First-principles data

formula  symmetry  case  method  result
(010)-oriented monoclinic Pt2SeTe3 surface  Cm  thickness t = 8.0 Å  PBEsol  ⟨dNN⟩ 2.545 Å; distance between the top and bottom atomic planes of the slab 6.159 Å; shortest nearest-neighbor distance 2.425 Å
(110)-oriented tetragonal Ru2Pt2NiAl5 surface  P4mm  thickness t = 4.4 Å  PBE  ⟨dNN⟩ 2.538 Å; distance between the top and bottom atomic planes of the slab 2.269 Å; shortest nearest-neighbor distance 2.468 Å
(11-20)-oriented hexagonal LiO surface  P63/mmc  thickness t = 7.9 Å  PBE  ⟨dNN⟩ 1.752 Å; distance between the top and bottom atomic planes of the slab 6.341 Å; shortest nearest-neighbor distance 1.545 Å
(11-20)-oriented 1T-PdTe2 surface  -  thickness t = 4.0 Å  PBEsol  ⟨dNN⟩ 2.560 Å; distance between the top and bottom atomic planes of the slab 1.814 Å; shortest nearest-neighbor distance 2.560 Å
(100)-oriented orthorhombic Ru5Ni surface  Pmn21  thickness t = 5.4 Å  PBE  ⟨dNN⟩ 2.500 Å; distance between the top and bottom atomic planes of the slab 3.911 Å; shortest nearest-neighbor distance 2.448 Å
orthorhombic Sr2Ge  Pnma  (110) surface, 6.6 Å film  PBE  ⟨dNN⟩ 3.072 Å; distance between the top and bottom atomic planes of the slab 5.150 Å; shortest nearest-neighbor distance 2.780 Å
(010)-oriented orthorhombic BeZn2S2Se surface  Imm2  thickness t = 16.7 Å  r2SCAN  ⟨dNN⟩ 2.195 Å; distance between the top and bottom atomic planes of the slab 14.93 Å; shortest nearest-neighbor distance 2.079 Å
(11-20)-oriented rhombohedral ZrTaC2 surface  R-3m  thickness t = 4.8 Å  PBEsol  ⟨dNN⟩ 2.178 Å; distance between the top and bottom atomic planes of the slab 3.179 Å; shortest nearest-neighbor distance 2.141 Å
Pd  -  (10-10) film, about 9 Å thick, with Cu for the outermost Pd  PBEsol  ⟨dNN⟩ 2.521 Å; separation of the outermost nuclei along the surface normal 6.618 Å; nearest-neighbor distance between a substituted site and the rest of the film 2.521 Å
rock-salt SnSb  Fm-3m  (001) surface, 6.1 Å film  PBEsol  ⟨dNN⟩ 2.915 Å; distance between the top and bottom atomic planes of the slab 3.573 Å; shortest nearest-neighbor distance 2.915 Å
(10-10)-oriented trigonal Pb3SeTe2 surface  P-3m1  thickness t = 7.8 Å  PBEsol  ⟨dNN⟩ 2.957 Å; distance between the top and bottom atomic planes of the slab 6.958 Å; shortest nearest-neighbor distance 2.820 Å
(100)-oriented polar orthorhombic HfO2 surface  Pca21  thickness t = 5.2 Å  PBEsol  ⟨dNN⟩ 2.000 Å; distance between the top and bottom atomic planes of the slab 4.502 Å
PbCO3  -  film, in (010) orientation,, thickness ~8 Å, Se replacing the outermost O atoms  PBEsol  ⟨dNN⟩ 1.599 Å; separation of the outermost nuclei along the surface normal 8.533 Å; nearest-neighbor distance between a substituted site and the rest of the film 1.887 Å
(001)-oriented tetragonal ZnS surface  P42/mnm  thickness t = 7.6 Å  r2SCAN  ⟨dNN⟩ 2.250 Å; distance between the top and bottom atomic planes of the slab 6.033 Å; shortest nearest-neighbor distance 2.231 Å
(10-10)-oriented hexagonal NbCu surface  P63/mmc  thickness t = 6.9 Å  PBEsol  ⟨dNN⟩ 2.359 Å; distance between the top and bottom atomic planes of the slab 4.569 Å; shortest nearest-neighbor distance 2.227 Å
(100)-oriented tetragonal LaCuOSe surface  P4/nmm  thickness t = 8.0 Å  r2SCAN  ⟨dNN⟩ 2.336 Å; distance between the top and bottom atomic planes of the slab 6.199 Å; shortest nearest-neighbor distance 2.254 Å
PdNi2  P-3m1  (11-20) surface, 6.5 Å film  PBEsol  ⟨dNN⟩ 2.405 Å; distance between the top and bottom atomic planes of the slab 5.411 Å; shortest nearest-neighbor distance 2.336 Å
(110)-oriented orthorhombic HfTiO4 surface  Pmc21  thickness t = 10.7 Å  PBEsol  ⟨dNN⟩ 1.872 Å; distance between the top and bottom atomic planes of the slab 9.362 Å; shortest nearest-neighbor distance 1.786 Å
(100)-oriented monoclinic Ni2Cu5 surface  C2/m  thickness t = 11.9 Å  PBE  ⟨dNN⟩ 2.483 Å; distance between the top and bottom atomic planes of the slab 11.18 Å; shortest nearest-neighbor distance 2.423 Å
(10-10)-oriented trigonal MnFeTe2 surface  P-3m1  thickness t = 7.2 Å  PBE  ⟨dNN⟩ 2.569 Å; distance between the top and bottom atomic planes of the slab 5.986 Å; shortest nearest-neighbor distance 2.487 Å
(001)-oriented orthorhombic Ta2NbGe6 surface  C222  thickness t = 6.8 Å  PBE  ⟨dNN⟩ 2.662 Å; distance between the top and bottom atomic planes of the slab 4.883 Å; shortest nearest-neighbor distance 2.591 Å
(100)-oriented tetragonal Cu2GaBS4 surface  I-4  thickness t = 10.2 Å  PBEsol  ⟨dNN⟩ 2.023 Å; distance between the top and bottom atomic planes of the slab 10.32 Å; shortest nearest-neighbor distance 1.799 Å
CoPd2Ni  Pmmm  (110) surface, 4.3 Å film  PBEsol  ⟨dNN⟩ 2.467 Å; distance between the top and bottom atomic planes of the slab 2.260 Å; shortest nearest-neighbor distance 2.362 Å
(11-20)-oriented rhombohedral CoPd surface  R-3m  thickness t = 4.0 Å  PBE  ⟨dNN⟩ 2.477 Å; distance between the top and bottom atomic planes of the slab 2.730 Å; shortest nearest-neighbor distance 2.216 Å
monoclinic NbWTe4  Cm  two-dimensional crystal, 1 monolayer  rVV10  ⟨dNN⟩ 2.783 Å; separation of the outermost nuclei along the surface normal 3.874 Å; unit-cell edge length a 3.640 Å; lattice parameter b 6.308 Å
(100)-oriented monoclinic WP2 surface  -  thickness t = 11.1 Å  PBEsol  ⟨dNN⟩ 2.402 Å; distance between the top and bottom atomic planes of the slab 9.403 Å; shortest nearest-neighbor distance 2.233 Å
(001)-oriented monoclinic HfZrO4 surface  P21  thickness t = 15.7 Å  PBEsol  ⟨dNN⟩ 2.035 Å; distance between the top and bottom atomic planes of the slab 14.81 Å; shortest nearest-neighbor distance 1.929 Å
(001)-oriented orthorhombic NiGe surface  -  thickness t = 11.5 Å  PBEsol  ⟨dNN⟩ 2.330 Å; distance between the top and bottom atomic planes of the slab 10.26 Å; shortest nearest-neighbor distance 2.316 Å
(010)-oriented orthorhombic InSb surface  Pmmn  thickness t = 11.7 Å  LDA  ⟨dNN⟩ 3.001 Å; distance between the top and bottom atomic planes of the slab 9.327 Å; shortest nearest-neighbor distance 2.991 Å
(11-20)-oriented trigonal LiCaGaAs2 surface  P3m1  thickness t = 4.2 Å  PBEsol  ⟨dNN⟩ 2.510 Å; distance between the top and bottom atomic planes of the slab 2.459 Å; shortest nearest-neighbor distance 2.370 Å
In2AlP2Sb  Imm2  (100) surface, 4.2 Å film  PBEsol  ⟨dNN⟩ 2.452 Å; distance between the top and bottom atomic planes of the slab 3.775 Å; shortest nearest-neighbor distance 2.294 Å
(001)-oriented fcc Ni surface  -  thickness t = 3.5 Å  PBEsol  ⟨dNN⟩ 2.367 Å; distance between the top and bottom atomic planes of the slab 1.615 Å; shortest nearest-neighbor distance 2.367 Å